Relaxed structures from a DFT study of F on N's site at the threading edge (a-type) dislocation in GaN (P63mc)

They can include metastable forms and reference structures, such as a clean host or a free molecule. Learned potentials proposed many of the starting structures, and made any amorphous part.

The defect in the dipole's cell (FGa340N339, charge +1, net moment 1 μB), relaxed in r2SCAN:
680
Lattice="27.1075 0 -0.0001 1.6682 27.6389 -0.0003 0 0 10.3674" pbc="T T T"
Ga 19.468 0.181 0.006
Ga 22.821 0.219 0.01
Ga 16.103 0.292 0.006
Ga 26.24 0.386 0.007
Ga 12.7 0.498 0.003
Ga 2.54 0.559 0.004
Ga 5.937 0.702 0.003
Ga 9.302 0.681 0.002
Ga 17.833 2.934 0
Ga 21.145 2.901 0.001
Ga 24.473 2.963 0
Ga 0.745 3.114 -0.001
Ga 14.489 3.067 -0.001
Ga 7.626 3.466 0.001
Ga 1.473 17.213 0
Ga 4.529 17.365 0
Ga 23.799 19.644 0.008
Ga 18.519 19.765 0.012
Ga 26.897 19.92 0.014
Ga 2.894 20.074 0.007
Ga 12.345 20.106 0
Ga 6.041 20.164 0.002
Ga 9.2 20.174 0
Ga 28.197 22.73 0.013
Ga 14.158 22.778 0
Ga 4.354 22.853 0.005
Ga 7.618 22.91 0.002
Ga 10.88 22.885 0
Ga 19.403 25.14 0.016
Ga 22.808 25.078 0.029
Ga 26.314 25.317 0.017
Ga 15.977 25.364 0.005
Ga 2.592 25.468 0.01
Ga 12.602 25.547 0.002
Ga 5.949 25.595 0.004
Ga 9.274 25.627 0.003
Ga 21 22.323 0.052
Ga 25.054 22.659 0.099
N 18.027 8.429 1.944
N 21.158 8.376 1.943
N 24.295 8.421 1.943
N 14.936 8.573 1.943
N 27.401 8.563 1.942
N 3.319 8.792 1.934
N 11.919 8.788 1.935
N 6.139 9.192 1.884
N 9.101 9.184 1.886
N 19.63 11.177 1.933
N 22.695 11.166 1.932
N 16.597 11.323 1.936
N 25.741 11.295 1.935
N 1.627 11.529 1.934
N 13.607 11.541 1.936
N 4.564 11.825 1.92
N 10.675 11.825 1.92
N 7.622 11.943 1.915
N 21.165 13.915 1.914
N 24.179 14.01 1.921
N 18.163 14.056 1.924
N 15.191 14.304 1.936
N 27.15 14.276 1.933
N 3.024 14.518 1.933
N 12.213 14.53 1.933
N 6.076 14.657 1.93
N 9.165 14.661 1.93
N 22.64 16.701 1.905
N 19.71 16.761 1.91
N 25.565 17.016 1.92
N 16.775 17.061 1.934
N 1.458 17.236 1.941
N 13.775 17.263 1.939
N 4.518 17.379 1.941
N 7.62 17.432 1.94
N 10.719 17.392 1.939
F 21.181 19.308 1.874
N 23.825 19.729 1.922
N 18.508 19.782 1.949
N 26.891 19.945 1.948
N 15.44 19.987 1.939
N 12.341 20.111 1.946
N 6.037 20.164 1.949
N 9.198 20.174 1.947
N 19.472 0.149 1.974
N 22.821 0.177 1.977
N 16.113 0.254 1.973
N 26.228 0.337 1.969
N 2.532 0.519 1.968
N 12.705 0.464 1.969
N 5.934 0.677 1.973
N 9.303 0.657 1.973
N 17.836 2.91 1.964
N 21.144 2.875 1.964
N 24.471 2.932 1.964
N 14.493 3.037 1.966
N 0.741 3.078 1.964
N 11.087 3.247 1.969
N 4.161 3.272 1.968
N 7.626 3.453 1.982
N 19.524 5.619 1.955
N 22.78 5.621 1.955
N 16.263 5.699 1.957
N 26.059 5.705 1.957
N 2.28 5.871 1.96
N 12.961 5.857 1.962
N 5.697 6.147 1.972
N 9.554 6.134 1.973
N 2.887 20.082 1.95
N 21.075 22.237 2.015
N 24.797 22.499 1.967
N 17.499 22.559 1.957
N 28.151 22.698 1.967
N 4.343 22.835 1.961
N 14.155 22.762 1.958
N 7.614 22.896 1.958
N 10.877 22.872 1.958
N 22.829 25.033 1.998
N 19.417 25.089 1.987
N 26.281 25.238 1.976
N 15.982 25.33 1.969
N 2.579 25.426 1.969
N 12.604 25.523 1.966
N 5.942 25.568 1.966
N 9.272 25.606 1.966
Ga 19.481 2.008 2.596
Ga 22.814 2.035 2.596
Ga 16.14 2.108 2.595
Ga 26.191 2.179 2.596
Ga 12.749 2.31 2.596
Ga 2.49 2.36 2.597
Ga 5.92 2.537 2.599
Ga 9.326 2.519 2.599
Ga 21.15 4.722 2.591
Ga 17.875 4.757 2.591
Ga 24.437 4.777 2.591
Ga 0.655 4.915 2.591
Ga 14.574 4.881 2.591
Ga 4.05 5.11 2.595
Ga 11.198 5.088 2.595
Ga 7.632 5.32 2.634
Ga 16.432 7.539 2.59
Ga 19.575 7.46 2.589
Ga 22.739 7.462 2.589
Ga 25.896 7.543 2.59
Ga 1.902 7.694 2.591
Ga 13.336 7.686 2.591
Ga 4.916 7.908 2.59
Ga 10.325 7.9 2.591
Ga 21.16 10.206 2.586
Ga 18.071 10.263 2.587
Ga 24.255 10.253 2.587
Ga 15.03 10.415 2.587
Ga 27.312 10.401 2.587
Ga 3.201 10.631 2.584
Ga 12.039 10.632 2.584
Ga 6.12 10.981 2.583
Ga 9.122 10.976 2.583
Ga 19.627 12.994 2.583
Ga 22.697 12.981 2.582
Ga 25.74 13.122 2.583
Ga 16.604 13.155 2.583
Ga 1.612 13.37 2.583
Ga 13.627 13.386 2.584
Ga 4.586 13.634 2.587
Ga 10.655 13.637 2.586
Ga 7.622 13.741 2.586
Ga 21.157 15.702 2.57
Ga 24.202 15.815 2.567
Ga 18.145 15.866 2.571
Ga 15.204 16.146 2.587
Ga 27.14 16.113 2.584
Ga 3.031 16.341 2.59
Ga 12.209 16.357 2.588
Ga 6.083 16.473 2.589
Ga 9.16 16.478 2.588
Ga 22.68 18.424 2.638
Ga 25.473 18.847 2.574
Ga 16.863 18.905 2.58
Ga 1.388 19.063 2.597
Ga 13.846 19.097 2.588
Ga 4.488 19.205 2.592
Ga 10.751 19.22 2.589
Ga 7.621 19.258 2.59
Ga 23.186 21.477 2.613
Ga 19.102 21.558 2.596
Ga 26.573 21.735 2.632
Ga 15.75 21.801 2.586
Ga 2.743 21.904 2.599
Ga 12.479 21.94 2.588
Ga 5.997 21.994 2.592
Ga 9.238 22.006 2.59
Ga 21.101 24.124 2.614
Ga 24.608 24.346 2.625
Ga 17.632 24.395 2.594
Ga 28.04 24.528 2.606
Ga 14.244 24.597 2.592
Ga 4.296 24.669 2.597
Ga 7.615 24.734 2.594
Ga 10.917 24.71 2.592
Ga 22.81 26.916 2.605
Ga 19.442 26.96 2.599
Ga 26.23 27.087 2.604
Ga 16.031 27.175 2.595
Ga 2.537 27.264 2.599
Ga 5.931 27.413 2.596
Ga 12.635 27.37 2.595
Ga 9.283 27.455 2.595
Ga 7.618 8.461 2.714
Ga 19.655 18.484 2.655
N 21.152 4.734 4.549
N 17.878 4.769 4.549
N 24.435 4.792 4.548
N 0.648 4.936 4.549
N 16.44 7.533 4.535
N 19.578 7.46 4.537
N 22.738 7.463 4.536
N 25.888 7.541 4.534
N 1.882 7.683 4.529
N 13.355 7.672 4.531
N 4.88 7.882 4.519
N 10.36 7.872 4.521
N 7.618 8.164 4.506
N 21.16 10.201 4.527
N 24.259 10.245 4.527
N 18.066 10.252 4.528
N 15.024 10.395 4.529
N 27.319 10.384 4.527
N 3.21 10.611 4.524
N 12.03 10.61 4.526
N 6.135 10.938 4.501
N 9.107 10.933 4.502
N 19.618 12.984 4.518
N 22.702 12.975 4.517
N 16.589 13.136 4.522
N 25.754 13.106 4.52
N 1.631 13.345 4.526
N 13.61 13.361 4.527
N 4.602 13.611 4.519
N 10.639 13.613 4.52
N 7.622 13.721 4.515
N 21.152 15.695 4.486
N 24.211 15.809 4.493
N 18.137 15.859 4.505
N 15.191 16.121 4.53
N 27.158 16.084 4.528
N 3.043 16.324 4.53
N 12.197 16.337 4.529
N 6.087 16.461 4.528
N 9.155 16.464 4.528
N 19.756 18.549 4.543
N 22.59 18.486 4.522
N 25.502 18.799 4.506
N 16.857 18.871 4.519
N 1.394 19.052 4.541
N 13.839 19.081 4.535
N 4.489 19.2 4.54
N 10.747 19.212 4.537
N 7.619 19.254 4.538
N 23.347 21.448 4.523
N 12.476 21.945 4.549
N 9.236 22.013 4.548
N 19.482 2.024 4.56
N 16.138 2.132 4.559
N 22.815 2.052 4.56
N 26.191 2.207 4.557
N 12.746 2.341 4.561
N 2.489 2.392 4.56
N 9.322 2.542 4.569
N 5.921 2.56 4.569
N 14.58 4.898 4.551
N 4.044 5.136 4.558
N 11.202 5.113 4.56
N 7.629 5.331 4.593
N 18.991 21.577 4.554
N 15.73 21.802 4.554
N 26.566 21.754 4.583
N 2.736 21.916 4.558
N 5.993 22.004 4.551
N 21.085 24.124 4.589
N 17.619 24.434 4.563
N 24.617 24.355 4.584
N 14.241 24.621 4.558
N 28.033 24.553 4.567
N 4.292 24.692 4.559
N 10.916 24.729 4.555
N 7.614 24.752 4.556
N 22.811 26.921 4.575
N 19.439 26.984 4.569
N 26.231 27.112 4.566
N 16.025 27.211 4.561
N 2.536 27.295 4.562
N 5.931 27.439 4.562
N 12.631 27.397 4.561
N 9.281 27.477 4.561
Ga 22.646 16.661 5.138
Ga 23.939 19.711 5.144
Ga 19.467 0.175 5.191
Ga 22.821 0.207 5.19
Ga 16.102 0.289 5.188
Ga 26.234 0.378 5.19
Ga 12.697 0.501 5.187
Ga 2.538 0.557 5.188
Ga 5.936 0.702 5.187
Ga 9.301 0.682 5.186
Ga 17.833 2.933 5.184
Ga 21.144 2.897 5.184
Ga 24.472 2.96 5.183
Ga 0.743 3.112 5.183
Ga 14.489 3.066 5.182
Ga 4.163 3.309 5.182
Ga 11.084 3.281 5.182
Ga 7.626 3.466 5.184
Ga 19.525 5.629 5.179
Ga 22.779 5.633 5.179
Ga 16.267 5.707 5.177
Ga 26.056 5.718 5.176
Ga 2.274 5.884 5.171
Ga 12.966 5.867 5.172
Ga 5.701 6.175 5.168
Ga 9.551 6.16 5.169
Ga 18.027 8.42 5.179
Ga 21.157 8.371 5.178
Ga 24.295 8.414 5.178
Ga 27.399 8.549 5.178
Ga 14.939 8.556 5.179
Ga 3.313 8.769 5.177
Ga 11.927 8.764 5.178
Ga 6.171 9.135 5.155
Ga 9.069 9.127 5.156
Ga 19.624 11.16 5.177
Ga 22.7 11.151 5.176
Ga 16.585 11.3 5.177
Ga 25.752 11.274 5.176
Ga 1.641 11.501 5.176
Ga 13.595 11.514 5.176
Ga 4.586 11.794 5.172
Ga 10.654 11.794 5.172
Ga 7.622 11.917 5.17
Ga 21.162 13.895 5.174
Ga 18.144 14.033 5.174
Ga 24.195 13.991 5.171
Ga 27.174 14.24 5.176
Ga 15.169 14.272 5.176
Ga 3.045 14.491 5.178
Ga 12.193 14.504 5.178
Ga 6.085 14.639 5.177
Ga 9.157 14.643 5.177
Ga 19.697 16.718 5.165
Ga 16.754 17.027 5.179
Ga 25.589 16.972 5.178
Ga 1.475 17.21 5.183
Ga 13.759 17.239 5.181
Ga 4.529 17.365 5.184
Ga 7.621 17.422 5.182
Ga 10.711 17.378 5.182
Ga 18.422 19.783 5.169
Ga 26.904 19.917 5.189
Ga 15.426 19.969 5.185
Ga 2.896 20.077 5.189
Ga 12.335 20.106 5.184
Ga 6.04 20.164 5.186
Ga 9.197 20.174 5.184
Ga 20.873 22.235 5.229
Ga 24.795 22.516 5.208
Ga 17.437 22.605 5.192
Ga 28.163 22.722 5.199
Ga 14.139 22.781 5.185
Ga 4.348 22.853 5.189
Ga 7.615 22.911 5.186
Ga 10.873 22.887 5.185
Ga 19.396 25.125 5.195
Ga 22.813 25.05 5.203
Ga 26.286 25.28 5.201
Ga 15.968 25.373 5.189
Ga 2.585 25.463 5.193
Ga 5.946 25.595 5.188
Ga 9.271 25.628 5.186
Ga 12.598 25.55 5.186
Ga 21.203 19.548 5.336
N 22.667 16.583 7.038
N 17.835 2.912 7.148
N 21.145 2.876 7.148
N 24.471 2.932 7.148
N 14.491 3.039 7.149
N 0.741 3.076 7.147
N 19.524 5.619 7.139
N 22.78 5.62 7.139
N 16.263 5.698 7.141
N 26.06 5.704 7.14
N 2.28 5.869 7.144
N 12.96 5.857 7.145
N 18.026 8.426 7.127
N 21.157 8.373 7.127
N 24.295 8.418 7.126
N 14.934 8.571 7.127
N 27.403 8.559 7.125
N 3.32 8.791 7.118
N 11.918 8.787 7.119
N 6.139 9.191 7.068
N 9.101 9.184 7.069
N 19.628 11.169 7.116
N 22.697 11.158 7.115
N 16.593 11.316 7.12
N 25.746 11.284 7.117
N 1.629 11.527 7.119
N 13.606 11.54 7.12
N 4.565 11.824 7.103
N 10.674 11.825 7.104
N 7.622 11.943 7.098
N 21.162 13.898 7.102
N 18.15 14.038 7.111
N 24.194 13.984 7.103
N 15.187 14.301 7.12
N 27.154 14.271 7.119
N 3.026 14.517 7.116
N 12.21 14.529 7.116
N 6.076 14.657 7.114
N 9.164 14.66 7.114
N 19.683 16.679 7.076
N 25.567 17.013 7.124
N 16.77 17.058 7.124
N 1.462 17.236 7.123
N 13.769 17.262 7.123
N 4.52 17.379 7.125
N 7.619 17.432 7.123
N 10.717 17.392 7.123
N 23.917 19.733 7.073
N 18.422 19.797 7.098
N 26.908 19.94 7.13
N 15.42 19.984 7.127
N 2.893 20.082 7.134
N 12.333 20.112 7.129
N 6.038 20.165 7.132
N 9.195 20.175 7.131
N 4.337 22.834 7.146
N 14.151 22.763 7.144
N 7.612 22.897 7.143
N 10.874 22.873 7.142
N 9.27 25.606 7.15
N 19.47 0.154 7.16
N 22.82 0.18 7.158
N 16.108 0.26 7.155
N 26.226 0.334 7.154
N 2.531 0.518 7.152
N 12.704 0.465 7.153
N 5.933 0.676 7.156
N 9.303 0.658 7.157
N 11.086 3.247 7.153
N 4.16 3.271 7.152
N 7.625 3.453 7.166
N 5.697 6.146 7.155
N 9.553 6.134 7.157
N 21.016 22.309 7.181
N 24.708 22.471 7.198
N 17.488 22.568 7.157
N 28.133 22.696 7.156
N 22.821 25.046 7.176
N 19.404 25.109 7.166
N 26.27 25.229 7.166
N 15.978 25.335 7.154
N 2.574 25.424 7.154
N 12.603 25.524 7.15
N 5.94 25.567 7.15
N 21.216 19.379 7.267
Ga 22.751 18.342 7.635
Ga 19.634 18.458 7.683
Ga 22.982 21.424 7.686
Ga 19.481 2.011 7.779
Ga 22.815 2.036 7.778
Ga 16.137 2.112 7.778
Ga 26.19 2.177 7.778
Ga 12.748 2.311 7.78
Ga 2.49 2.36 7.78
Ga 5.92 2.537 7.783
Ga 9.325 2.519 7.783
Ga 21.151 4.722 7.774
Ga 17.874 4.758 7.774
Ga 24.437 4.776 7.774
Ga 0.655 4.913 7.774
Ga 14.573 4.882 7.774
Ga 4.05 5.109 7.779
Ga 11.197 5.089 7.779
Ga 7.632 5.32 7.818
Ga 16.43 7.537 7.774
Ga 19.575 7.459 7.773
Ga 22.74 7.46 7.773
Ga 25.897 7.541 7.773
Ga 1.903 7.691 7.774
Ga 13.335 7.685 7.775
Ga 4.916 7.908 7.774
Ga 10.324 7.899 7.775
Ga 21.159 10.203 7.77
Ga 24.257 10.249 7.77
Ga 18.069 10.259 7.771
Ga 15.027 10.411 7.772
Ga 27.316 10.396 7.771
Ga 3.202 10.63 7.768
Ga 12.038 10.631 7.768
Ga 6.12 10.98 7.767
Ga 9.121 10.976 7.767
Ga 19.622 12.985 7.765
Ga 22.7 12.973 7.763
Ga 16.595 13.146 7.769
Ga 25.75 13.107 7.767
Ga 1.616 13.368 7.768
Ga 13.624 13.384 7.768
Ga 4.588 13.634 7.77
Ga 10.654 13.636 7.77
Ga 7.622 13.741 7.77
Ga 21.158 15.689 7.762
Ga 18.129 15.847 7.772
Ga 24.219 15.781 7.766
Ga 15.198 16.144 7.768
Ga 27.147 16.112 7.767
Ga 3.033 16.341 7.773
Ga 12.206 16.355 7.772
Ga 6.084 16.473 7.773
Ga 9.159 16.477 7.772
Ga 16.849 18.907 7.785
Ga 25.482 18.862 7.781
Ga 1.393 19.066 7.777
Ga 13.835 19.096 7.774
Ga 4.49 19.206 7.776
Ga 10.747 19.22 7.774
Ga 7.62 19.258 7.774
Ga 19.101 21.546 7.766
Ga 26.514 21.74 7.752
Ga 15.746 21.798 7.771
Ga 2.73 21.904 7.773
Ga 12.478 21.94 7.773
Ga 5.994 21.994 7.775
Ga 9.236 22.006 7.774
Ga 21.089 24.167 7.783
Ga 24.59 24.313 7.773
Ga 17.63 24.402 7.78
Ga 28.031 24.524 7.78
Ga 14.243 24.598 7.776
Ga 4.293 24.668 7.779
Ga 7.614 24.734 7.777
Ga 10.917 24.711 7.776
Ga 22.813 26.921 7.783
Ga 19.435 26.973 7.781
Ga 26.224 27.08 7.776
Ga 16.029 27.178 7.78
Ga 2.534 27.262 7.78
Ga 5.93 27.413 7.779
Ga 12.634 27.371 7.779
Ga 9.282 27.455 7.779
Ga 7.618 8.46 7.898
Ga 21.313 19.634 9.351
N 22.691 18.356 9.573
N 19.773 18.572 9.633
N 22.525 21.178 9.633
N 19.483 2.028 9.744
N 16.137 2.135 9.743
N 22.817 2.058 9.743
N 26.191 2.211 9.739
N 12.747 2.339 9.745
N 2.49 2.393 9.743
N 21.152 4.736 9.733
N 17.878 4.77 9.733
N 24.435 4.795 9.732
N 0.649 4.937 9.733
N 14.58 4.899 9.735
N 4.044 5.136 9.742
N 11.202 5.112 9.744
N 16.44 7.534 9.719
N 19.577 7.461 9.72
N 22.738 7.464 9.72
N 25.889 7.542 9.718
N 1.883 7.683 9.713
N 13.356 7.673 9.715
N 4.88 7.883 9.703
N 10.36 7.872 9.704
N 7.618 8.164 9.69
N 21.159 10.201 9.711
N 24.26 10.244 9.711
N 18.066 10.252 9.712
N 15.026 10.399 9.714
N 27.321 10.383 9.712
N 3.21 10.613 9.708
N 12.032 10.611 9.71
N 6.135 10.939 9.685
N 9.107 10.933 9.686
N 19.617 12.982 9.701
N 22.703 12.971 9.7
N 16.597 13.145 9.709
N 25.759 13.1 9.705
N 1.628 13.351 9.711
N 13.614 13.364 9.712
N 4.602 13.613 9.703
N 10.641 13.614 9.704
N 7.622 13.721 9.699
N 21.154 15.692 9.687
N 24.213 15.789 9.698
N 18.169 15.884 9.707
N 15.203 16.126 9.713
N 27.151 16.099 9.71
N 3.04 16.327 9.714
N 12.203 16.339 9.714
N 6.087 16.462 9.712
N 9.157 16.465 9.712
N 16.901 18.889 9.73
N 25.458 18.864 9.727
N 1.383 19.058 9.726
N 13.855 19.083 9.722
N 4.487 19.201 9.724
N 10.754 19.213 9.722
N 7.621 19.255 9.722
N 15.766 21.803 9.737
N 26.569 21.752 9.733
N 2.739 21.913 9.737
N 12.488 21.945 9.734
N 5.995 22.003 9.734
N 9.24 22.013 9.732
N 17.638 24.424 9.749
N 14.248 24.618 9.742
N 28.035 24.554 9.749
N 4.293 24.691 9.742
N 10.919 24.727 9.739
N 7.615 24.752 9.74
N 26.229 27.123 9.744
N 16.029 27.206 9.746
N 2.536 27.297 9.744
N 5.932 27.439 9.745
N 12.633 27.395 9.745
N 9.282 27.476 9.745
N 9.323 2.541 9.753
N 5.921 2.56 9.753
N 7.629 5.331 9.777
N 19.136 21.557 9.752
N 21.099 24.188 9.773
N 24.601 24.346 9.753
N 22.821 26.934 9.758
N 19.437 26.995 9.753
Ga 6.171 9.135 10.339
Ga 9.07 9.127 10.34
Ga 22.647 16.659 10.342
Ga 19.736 16.786 10.342
Ga 25.574 16.987 10.346
Ga 4.164 3.309 10.366
Ga 11.085 3.28 10.366
Ga 19.525 5.63 10.363
Ga 22.779 5.634 10.362
Ga 16.266 5.708 10.361
Ga 26.057 5.719 10.36
Ga 2.275 5.885 10.355
Ga 12.966 5.868 10.356
Ga 5.701 6.176 10.352
Ga 9.551 6.16 10.353
Ga 18.027 8.421 10.362
Ga 21.157 8.371 10.362
Ga 24.295 8.414 10.362
Ga 27.4 8.549 10.362
Ga 14.94 8.558 10.363
Ga 3.313 8.77 10.361
Ga 11.927 8.764 10.362
Ga 22.699 11.15 10.359
Ga 19.624 11.161 10.36
Ga 16.588 11.306 10.361
Ga 25.754 11.272 10.361
Ga 1.64 11.504 10.359
Ga 13.596 11.516 10.36
Ga 4.586 11.795 10.356
Ga 10.655 11.795 10.356
Ga 7.622 11.918 10.354
Ga 21.16 13.893 10.352
Ga 18.156 14.048 10.355
Ga 24.198 13.979 10.356
Ga 27.169 14.248 10.358
Ga 15.174 14.277 10.36
Ga 3.045 14.493 10.362
Ga 12.195 14.505 10.362
Ga 6.085 14.64 10.361
Ga 9.159 14.643 10.361
Ga 16.768 17.036 10.359
Ga 13.767 17.241 10.365
Ga 7.622 17.422 10.366
Ga 10.714 17.378 10.366
Ga 15.452 19.972 10.365
Ga 17.498 22.585 10.363
